{"compound": "Ta2Se", "space_group": "P4/nmm", "method": "the Boltzmann equation for a metal (r²SCAN, scaled by Ziman's formula, with PBEsol's spin-orbit correction)", "Ziman resistivity ρ_e-ph at T = 77 K [uOhm cm]": 36.57}
{"compound": "Sc4GeTe3", "space_group": "R-3m", "system": "spin-orbit: if heavy", "method": "the Boltzmann equation for a metal (r²SCAN, scaled by Ziman's formula, with PBEsol's spin-orbit correction)", "Ziman resistivity ρ_e-ph at T = 77 K [uOhm cm]": 10.16}
{"compound": "Th2NiSi3", "space_group": "P-6m2", "method": "the Boltzmann equation for a metal (r²SCAN, scaled by Ziman's formula, with PBEsol's spin-orbit correction)", "Ziman resistivity ρ_e-ph at T = 77 K [uOhm cm]": 2.89}
{"compound": "Y3GePo2", "space_group": "P-3m1", "method": "the Boltzmann equation for a metal (r²SCAN, scaled by Ziman's formula, with PBEsol's spin-orbit correction)", "Ziman resistivity ρ_e-ph at T = 77 K [uOhm cm]": 8.22}